Calculated properties

GGA-PBE predicts that a sheet of Sb2SeTe2 has an effective mass of electrons of 0.10 m_0.